Task: estimate the harmonic transition-state theory on rev-vdW-DF2 result for the reaction Rh(cod)(Cp)* → Rh(cyclo[CCH2CH2CHCHCH2CH2CH])(Cp)* + H* on Rh(100) (cod: 1,5-cyclooctadiene) (remark: this method missed its lab check on barriers; only an estimate, as no saddle converged).
Answer: log10 k_fwd (s⁻¹) at 200 °C 7.7, log10 k_fwd (s⁻¹) at 300 °C 8.4, log10 k_fwd (s⁻¹) at 400 °C 9.0 and log₁₀ of the surface reaction probability per collision from the gas phase at 300 °C 0.0

Task: estimate the LDA result for polar orthorhombic (Pca21) ZrO2 with Zn on 3.12% of the cation sites and compensating vacancies on 1.56% of the O sites ((001) film at -2% biaxial strain, one quasi-random Zr31ZnO63 cell, lowest unconstrained path found for polarization reversal in 32 formula units) (remark: not checked against measurements; the path passes a structure below both polar states).
Answer: transition-state energy for polarization switching, relative to the initial polar state 26.9 meV per formula unit

Task: estimate the DD-RSH-CAM result for the Ti_{In} defect in InAl3P4 in No. 215 (atomically ordered alloy).
Answer: distance between Ti and its nearest neighbor P in the +1 charge state 2.38 angstrom, Δr(Ti) from the lattice site, q = +1 0.02 angstrom, distance between Ti and its nearest neighbor P in the -1 charge state 2.50 angstrom and Δr(Ti) from the lattice site, q = -1 0.00 angstrom

Q: What does r²SCAN give for a free-standing 1.01 nm diameter [0001] nanowire of NbSi2 in P6222 (36 atoms per repeat, as Nb12Si24) (remark: partly reconstructed from the ideal cut; magnetic here, unlike the bulk, perhaps spuriously; functionals differ widely on its moments; its moments gain little, and may vanish with more k-points)?
A: The density of states at the Fermi level is 0.431 states/(eV atom).

Q: What does rev-vdW-DF2 give for the decomposition of Si3H8* to SiH3SiHSiH3* + H* over silicon-terminated tetragonal WSi2(112) with preadsorbed chlorine (8.0 atoms/nm²) (A = 1.24 nm²) (remark: this method missed its lab check on clean surfaces' barriers; the surface itself rearranges; the layer rearranges into a lower form than its reference; the layer has a lower arrangement that the search missed; counts from the reactant's rearranged layer; the top may be too high, as its layer is in a higher form than the reactant's; may include a further rebuilding of the surface)?
A: The forward activation barrier from the adsorbed reactant is 1.57 eV.

Task: estimate the PW6B95-D3(BJ) on a saddle from the learned potential OrbMol-v2 result for the gas-phase ligand exchange MoO2(C2H5)Cl + Zn(C2H5)2 → MoO2(C2H5)2 + Zn(C2H5)Cl (remark: not checked against measurements; DFT didn't confirm this saddle).
Answer: relative electronic energy ΔE of the singlet TS (separated reactants as zero) -27.9 kJ mol⁻¹

Task: estimate the optB88-vdW//rev-vdW-DF2 result for the reaction MoO2I2(g) + 7/3 BH3(g) → Mo(s) + 1/3 BI3(g) + 2 BH2OH(g) + HI(g) (remark: this method missed its lab check, putting depositions too far uphill).
Answer: E_elec(products) − E_elec(reactants) -2.55 eV, ΔG at 200 °C with each gas at 1 bar -2.30 eV, ΔG at 300 °C with each gas at 1 bar -2.29 eV and ΔG at 400 °C with each gas at 1 bar -2.27 eV

Q: What does rev-vdW-DF2 give for (CH3)3CNH2(ads) → CH3C(CH2)(CH3)NH2(ads) + H(ads) on Ru(0001) with 1.3 nm⁻² of preadsorbed 1,5-cyclooctadiene (1.59 nm² cell, cod: 1,5-cyclooctadiene) (remark: this method missed its lab check on clean surfaces' barriers)?
A: The forward activation barrier from the adsorbed reactant is 0.70 eV.

Q: What does r2SCAN+rVV10 give for the band of the Si-O stretch of OH bonded to Mg and Si (3 modes per cell) at the reacting site after the step Mg-O-H* + HfCl4 → Mg-O-HfCl3* + HCl (earlier: MgCp2 binds at O-H and loses Cp as CpH, then H2O replaces the grafted group's Cp with OH, releasing CpH) on α-cristobalite SiO2(101) with 4.9 single silanols per nm² (1.6 nm² cell) (remark: not checked against measurements; the product may have lower forms)?
A: The IR intensity per cell with the field normal to the surface is 290 km/mol.

Task: estimate the r²SCAN result for In_i in amorphous La2O3 (defect charge +1, ensemble average over cells) (remark: a learned potential made the glass).
Answer: Bader charge on the indium (In) atom before migration 0.66 e, total magnetic moment in the initial state of migration 0.0 μ_B, closest-atom distance from In at the starting site for migration 2.18 angstrom and strain energy of the amorphous host at the initial state of the hop -0.43 eV

Task: estimate the r2SCAN ΔSCF on r2SCAN+rVV10 geometries result for a C atom (in C4H10AlO; bonded to 3 H and Al) of the adsorbed product of the step AlMe2(OiPr) → AlMe(OiPr)* + Me* on clean wz-ZnO(10-10) surface (coverage 0.75 × 10¹⁴ cm⁻²) (remark: not checked against measurements; the product may have lower forms).
Answer: C 1s binding energy shift relative to C bonded to 3 H and Al in gas-phase AlMe2(OiPr) -0.90 eV, initial-state part of the C 1s shift (relative to C bonded to 3 H and Al in gaseous AlMe2(OiPr)) 0.25 eV and final-state effect on the C 1s BE shift relative to C bonded to 3 H and Al in gaseous AlMe2(OiPr) -1.15 eV

Q: What does LDA give for Ce-doped monoclinic HfO2 (P21/c) with 12.5% of cation sites substituted (coherent with the (001) plane of the polar phase at +2% biaxial strain, in its own most stable orientation, one SQS supercell (Hf28Ce4O64)) (remark: not checked against measurements)?
A: The energy relative to the polar o-phase (Pca2_1) film is -52.2 meV per formula unit.

Task: estimate the PBEsol on r2SCAN geometries result for Os diffusion via vacancies in TiC in No. 225 (substitutional on the C site, paired with V_C) (remark: the same calculation in r2SCAN missed its lab check; an upper bound).
Answer: activation energy of diffusion at a fixed vacancy concentration 0.99 eV

Task: estimate the LAK on r2SCAN geometries result for an In atom (bonded to 6 O; to 5 O without the defect; 2.71 Å from the defect) at interstitial H (charge +1; as a hydroxyl; nearest metals In at 2.5 Å, In at 2.6 Å, In at 2.7 Å, In at 2.7 Å and Ga at 3.2 Å) in non-crystalline In-Ga oxide of metal composition In:Ga = 2:1 (remark: such values missed their lab check, which had only other elements; a learned potential made the glass).
Answer: C_Q(¹¹⁵In) 190 MHz

Task: estimate the r²SCAN result for P substituting for Ru at the coincidence interface of RuAl(110) with Ti(0001) (most stable site, one solute atom per 1.26 nm², matched at 10:18 surface cells, rotated by 5.3°, Ti strained by -2.2% and -4.2%) (remark: an idealized interface, with no sites tried inside the Ti).
Answer: distance from the P solute to the nearest Ru atom 2.43 angstrom, distance from the P solute to the nearest Al atom 2.44 angstrom, distance from the P solute to the nearest Ti atom 2.57 angstrom and Voronoi cell volume of the P solute 14.5 Å^3

Q: What does HISS give for an O dangling bond (backed by one Si) with added H near the interface of amorphous SiO2 on monolayer MoS2 (1.1 Å from interface 1 on the amorphous SiO2 side) (remark: one site in one model; a lower structure may be missing; the same calculation in HSE06 missed its lab check)?
A: The H binding energy at fixed charge state q = 0 (free-atom reference, positive = bound) is 5.77 eV, the binding energy of H relative to the free atom (positive = bound), Fermi energy at the gap centre of monolayer MoS2 is 4.62 eV and the Eb relative to an isolated H atom (positive if bound), EF at the conduction-band minimum of monolayer MoS2 is 3.55 eV.

Task: estimate the PW6B95-D3(BJ)//ωB97X-D3(BJ) result for the gas-phase oxidative addition Rh(CH2CHCH2)(CO) + CH3OH → RhH(CH2CHCH2)(CH3O)(CO) (remark: the same calculation in ωB97M-V missed its lab check on transition metals' reaction enthalpies).
Answer: ΔH_rxn at 298 K 19.3 kJ mol⁻¹

Q: What does transition-state theory on RPBE//r2SCAN+rVV10 give for the etch step CH3Cl(g) → CH3 (on 1 P) + Cl (on 1 Ga) (CH3Cl breaking its C-Cl bond) on bare GaP(110) (1.25 nm² cell) (remark: not checked against measurements)?
A: The log10 of the reaction rate per free site (s⁻¹) from the gas at 1 Torr and 25 °C is -14.0, the log10 of the reaction rate per free site (s⁻¹) from the gas at 1 Torr and 250 °C is -7.3 and the log10 of the reaction rate per free site (s⁻¹) from the gas at 1 Torr and 600 °C is -3.4.

Q: What does LAK on r2SCAN geometries give for ZnTe (F-43m) with Al on 3.12% of the Zn sites (5.6×10²⁰ cm⁻³) (periodic array of neutral dopants, at the undoped r2SCAN+rVV10 lattice, no spin-orbit coupling) (remark: not checked against measurements)?
A: The valence-band shift ΔEv relative to the undoped crystal, aligned at the host cores is -0.052 eV, the unfolded spectral weight of the valence band maximum is 98 %, the Al-projected weight of the valence-band edge is 0.1 %, the EC(doped) − EC(undoped) with the host cores aligned is -0.086 eV, the band-unfolding weight of the CBM state is 87 % and the Al share of the CB edge is 6.0 %.

Q: What does r²SCAN give for an O atom (bonded to 3 Ga at 1.78 to 1.93 Å) in Ga2O3 in the amorphous phase (pristine structure from quench run 6) (remark: such values missed their lab check; a learned potential made the glass)?
A: The ¹⁷O QCC (C_Q) is 5.63 MHz and the EFG asymmetry parameter η is 0.20.

Q: What does r²SCAN give for an O atom (bonded to 1 In, 1 Ga and 1 Zn; to 2 In and 2 Zn without the defect; 2.77 Å from the defect) at interstitial H (charge -1; as a hydroxyl; nearest metals Zn at 2.4 Å, Ga at 2.4 Å, In at 2.7 Å, Zn at 2.8 Å and Zn at 2.8 Å) in amorphous indium gallium zinc oxide with an atomic ratio of In:Ga:Zn = 1:3:2 (remark: not checked against measurements; a learned potential made the glass; metals trap two of the electrons, and in HSE06 such forms are almost never as stable as charge +1; without the cell's charged background, about 0.2 eV higher per unit of positive charge; with the core hole its sign may differ)?
A: The ΔEB(O 1s, initial state) with respect to the pristine-film O average is -0.76 eV and the O 1s binding energy shift without final-state effects, relative to the same atom in the absence of the defect is -0.35 eV.

Task: estimate the DD-r2SCAN result for Ca on Ga's site next to a vacancy of Ga in wurtzite GaN in P63mc (net spin 2 μB at charge +2 and 1 μB at charge +1) (remark: the same atoms are lower as another defect; such values missed their lab check).
Answer: ΔE_rel at q = +2, initial geometry q = +1 0.71 eV, Huang–Rhys factor on the q = +2 potential energy surface, starting from the q = +1 structure 19, ħω_eff, charge state q = +2, along the +2/+1 configuration coordinate 32 meV, ΔE_rel at q = +1, initial geometry q = +2 0.68 eV, Huang–Rhys factor on the q = +1 potential energy surface, starting from the q = +2 structure 18 and ħω_eff, charge state q = +1, along the +2/+1 configuration coordinate 32 meV

Task: estimate the r²SCAN result for Mo on Al's site in α-Al2O3 in R-3c (net spin 2 μB at charge +1 and 3 μB at charge 0) (remark: this method missed its lab check).
Answer: donor level (+/0) above Ev 2.74 eV and donor level (+/0) below Ec 4.41 eV

Q: What does DD-r2SCAN give for the Al_{Hf}-Al_{Hf} complex in m-HfO2 (total magnetization (μB): 1 for q = -1, 0 for q = -2, metastable minimum for q = -2) (remark: one charge is never the lowest (negative U); one vibration describes it poorly; the carrier changes its orbital on the way; such barriers missed their lab check, and real ones can be far lower)?
A: The Marcus electron-capture barrier, q = -1 is 1.47 eV.

Task: estimate the HSE06 on r2SCAN geometries result for an O atom (neighbours Ga at 1.86 Å (which has 4 O), Ga at 1.89 Å (5 O), In at 2.13 Å (4 O); 3.47 Å from the defect) at interstitial H (charge -1; as H on metal; nearest metals Ga at 1.6 Å, In at 1.9 Å, Ga at 2.9 Å, Ga at 3.3 Å and In at 3.6 Å) in non-crystalline In-Ga oxide of metal composition In:Ga = 1:2 (remark: such values missed their lab check; a learned potential made the glass; usually not the lowest form at this charge).
Answer: ¹⁷O QCC (C_Q) 6.60 MHz and EFG asymmetry parameter η 0.15

Q: What does HSE06 give for an O vacancy near the SiO2/Al0.25Ga0.75N interface, polar faces of Al0.25Ga0.75N (a-SiO2/Al0.25Ga0.75N(000-1) N-face, interface 2, 4.1 Å into the a-SiO2, site bonded to 2 Si) (remark: one site in one model; this method missed its lab check)?
A: The isotropic 29Si hyperfine splitting constant of the atom bearing the most spin density, in the +1 charge state is -296.1 MHz.

Q: What does r2SCAN+rVV10 give for Fe cluster with 3 atoms on Cu(100) (minimum-energy surface-parallel geometry)?
A: The smallest Fe-Fe separation within the cluster is 2.30 angstrom, the shortest interatomic distance to Cu in the surface is 2.36 angstrom, the Σq_Bader over the cluster atoms is 0.65 e, the cluster net spin magnetic moment from Hirshfeld analysis is 9.8 μ_B and the binding energy of the cluster to the surface, relative to the free cluster in the same frozen geometry (positive if bound) is 6.86 eV.

Q: What does HSE06 on r2SCAN geometries give for interstitial Ar at the 90° Shockley partial in Si in No. 227 (Burgers vector 1/6⟨112⟩, line along ⟨110⟩, glide plane (111), core structure: glide set, with the double-period reconstruction, one defect per 15.4 Å of line) (remark: not checked against measurements)?
A: The most stable charge state at the dislocation core with the Fermi level at mid-gap is 0.00 e, the ground-state charge of the defect in bulk material away from the dislocation, EF at the middle of the band gap is 0.00 e, the Fermi level above the bulk VBM at which the defect in the bulk changes between charge states +2 and +1 is 0.14 eV and the Fermi level above the bulk VBM at which the defect in the bulk changes between charge states +1 and 0 is 0.29 eV.

Q: What does r2SCAN+rVV10 give for the band of the antisymmetric C-H stretch of CH3 bonded to C (2 modes per cell) at the reacting site after the step N-Hf(NH2)(NEtMe)2* + NH3 → N-Hf(NH2)2(NEtMe)* + HNEtMe (earlier: Hf(NEtMe)4 binds at N-H and loses NEtMe as HNEtMe, then NH3 replaces the grafted group's NEtMe with NH2, releasing HNEtMe) on β-Si3N4(0001) with surface densities of 6.0 nm⁻² for NH2 and 6.0 nm⁻² for NH (simulation cell of 1.5 nm²) (remark: the product may have lower forms)?
A: The average length of the bonds undergoing the stretching vibration is 1.093 angstrom and the Cartesian interatomic force constant along the bond is 29.7 eV/Å².

Task: estimate the ωB97M-V/C-PCM//B3LYP-D4 result for aqueous-phase Si–N bond breaking by HF in silicon nitride modeled by the Si(NH2)3-NH2 cluster (no additional explicit waters, 1 M etchant, associative alternative to the lowest path found) (remark: this method missed its lab check; ωB97M-V's Si-N barriers are far below those from measured etch rates).
Answer: activation free energy at 25 °C (largest rise from the reactants or any earlier minimum) 35.2 kJ mol⁻¹

Task: estimate the PBE0-D3(BJ) on r2SCAN+rVV10 geometries result for the reaction Ge-Ge + H2 → Ge-H + H-Ge of one molecule with one Ge-Ge bond in GeSe glass (at one 2.5 Å bond picked for a low product, with the attacked Ge bonded to 3 Se and 1 Ge, and the leaving Ge to 4 Ge at angles of 82°, 107° and 112° to the bond) (remark: barely checked against measurements; a learned potential made the glass; probably about 0.2 eV too low, to judge by coupled cluster on molecules).
Answer: energy of the activated complex relative to the free gas and the bare glass 1.83 eV and transition-state energy above the molecule's lowest state beside the bond 1.53 eV

Q: What does ωB97M-V/SMD//B3LYP-D4 give for the first transition state in the aqueous cleavage of the Si-Ge bond of SiH2(GeH3)-GeH3 (a cluster model of SiGe) by water (4 further explicit waters, in pure water, direct path with no adduct; at this point: Si-O forms, Si-Ge breaks and H transfer)?
A: The Si–Ge(leaving group) Wiberg bond index is 0.09, the IAO-derived charge of the silicon center is 0.84 e, the charge of the departing Ge atom in the intrinsic atomic orbital basis is -0.40 e and the Si-O WBO (bond being formed) is 0.67.